Computed values

Formula & Space group & Functional & Remark & Energy of mixing from Ba2LuBiO6 and Sr2LuBiO6 in the Fm-3m structure [meV/atom] \\
\hline
BaSrLuBiO6 & F-43m & BLYP+D3 & doubtful: the cell and its end members may not have kept one structure & 4.468 \\